First-principles data

| Compound | Symmetry | Case | Theory | Result |
|---|---|---|---|---|
| MgCdZn3Te5 | - | slab model of the (010) surface, around 9 Å in thickness, indices relative to the ordered structure's axes, outermost Te exchanged for O | optPBE-vdW | electron affinity χ 4.37 eV |
| LiSb3O4Cl2 | #38 | - | r2SCAN | hole conductivity effective mass (directional harmonic mean) 0.900 mₑ |
| Sr3SSe2 | #164 | neutral sulfur monovacancy (V_{S}), 24-site supercell, all Δμ = 0 relative to the elemental phases | PBEsol | ΔEf 4.82 eV |
| TaCo4Al3 | #139 | (100)-oriented surface, 4.1 Å thick layer | HSE12 | magnetic moment 0.69 μB per atom |